Simulation summary

Calculations on the reaction In-O-H* + Ti(OMe)4 → In-O-Ti(OMe)3* + MeOH (next cycle's ligand exchange; following O-H* + InMe3 → O-InMe2* + CH4 and then O-InMe2* + H2O → O-InMe(OH)* + CH4 and then O-InMe(OH)* + H2O → O-In(OH)2* + CH4; the grafted In is bonded to one O and one OH of the surface) on α-cristobalite SiO2(101) with 4.9 single silanols per nm² (1.63 nm² cell) with r²SCAN+rVV10 (remark: the starting surface has a lower form; charges from the smooth valence density) yield a QTAIM charge on the reacting H atom at the transition state of 0.65 e and a QTAIM charge on the reacting Ti atom at the transition state of 2.25 e.